Calculated properties

[PBEsol] Hf₄RhCu (space group P4/mmm, tetragonal), neutral Cu vacancy (V_Cu), 24-atom supercell, elemental reference states: formation enthalpy = 1.41 eV
[HSE06] ThAsS (space group P4/nmm, tetragonal), neutral S vacancy (V_S), 24-atom supercell, elemental reference states (remark: doubtful: it includes the strain energy of another functional's geometry): formation enthalpy = 4.57 eV
[MACE-MPA-0 (machine-learned potential)] Zr₆RuIn (space group R3̄, rhombohedral) (remark: without LO-TO splitting): highest optical phonon frequency at Γ = 154 cm-1
[MS2] Ba₂AlTe₄ (space group P2₁/m, monoclinic), neutral Ba vacancy (V_Ba) (8-fold site), 28-atom simulation cell (remark: doubtful: the cells may differ in a second way, such as a distortion that only some of them made, so their differences needn't come from the stated change): average DOS within approximately ±0.4 eV of the Fermi level = 0.474 states/eV per atom
[optB86b-vdW] Pb₂CdSe₂Te (space group Immm, orthorhombic): average DOS within approximately ±0.2 eV of the Fermi level = 0.057 states/eV per atom
[PBEsol] BaTb₂PdO₅ (space group P4/mbm, tetragonal), (101) surface plane, 4.3 Å thick film: mean nearest-neighbour distance = 2.153 angstrom, vertical distance between the film's topmost and bottommost nuclei = 3.108 angstrom, shortest interatomic distance = 2.000 angstrom
[r²SCAN] KInS₂ (space group Pna2₁, orthorhombic): a-axis lattice constant = 6.537 angstrom, length of lattice vector b = 10.70 angstrom, lattice parameter c = 6.539 angstrom, calculated density = 3.168 g/cm^3, mean nearest-neighbour distance = 2.622 angstrom, average nearest-neighbor distance around In (CN = 4) = 2.479 angstrom
[r²SCAN] La2IrGe3 (space group Fmmm): a-axis lattice constant = 8.584 angstrom, length of lattice vector b = 8.724 angstrom, lattice parameter c = 14.76 angstrom
[rev-vdW-DF2] GeBi₂Te₄ (space group R3̄m, rhombohedral), Bi-site Nb (Nb_Bi), 1 out of 8: energy of substitution = 0.79 eV
[PBEsol] CrRuFeGe (space group R3m, rhombohedral): maximum local spin moment = 2.027 μB
[PBEsol] CaIr₂O₆ (space group P3̄1m, trigonal), (101̄1) surface plane, 9.9 Å thick film: average DOS within approximately ±0.2 eV of the Fermi level = 0.608 states/eV per atom, spin polarization P close to the Fermi level = 24.72 %, maximum local spin moment = 0.635 μB
[PET-OMAD-S (machine-learned potential)] TaW₂Mo₅ (space group I4/mmm, tetragonal): atomic volume = 15.7 Å³/atom
[PBEsol] TiCoPdGa (space group I4̄m2, tetragonal), neutral Ti-on-Pd antisite defect (Ti_Pd), 32-atom supercell, elemental reference states: formation enthalpy = 0.87 eV
[r2SCAN+D4] Cs₃PS₃ (space group R3m, rhombohedral), neutral native Cs interstitial (Csᵢ), 56-atom simulation cell: theoretical max. energy gap near EF = 1.592 eV, theoretical HOMO-LUMO energy gap ΔEHL = 0.766 eV
[MS1] Ti₂TaSi₂ (space group P4/mbm, tetragonal), (101) surface plane, 9.0 Å thick film: work function φ = 3.81 eV
[LDA] Mn₂RhAuSb₂ (space group P4̄m2, tetragonal): spin polarization P close to the Fermi level = 64.14 %, maximum local spin moment = 3.646 μB, MAE (positive for easy axis) = -0.037 meV per atom, magnetocrystalline anisotropy energy density (positive for an easy axis) = -0.300 MJ/m³, mL (most magnetic element) = 0.044 μB